DFT results

With v2-sregTM, we obtain for the (100) facet of tetragonal Al₄Cu₂Ag (I4mm, #107) (4.1 Å film) (remark: doubtful: the cell's symmetry or starting geometry may have kept it from a lower structure) a work function of 4.30 eV.
With MACE-MPA-0 (machine-learned potential), we obtain for a neutral Al antisite on the Ga site (next to 1 Al and 1 Ga) in triclinic AlGa₃La₃ (P-1, #2) (28-atom cell, from the pure elements) an E_form of 0.50 eV.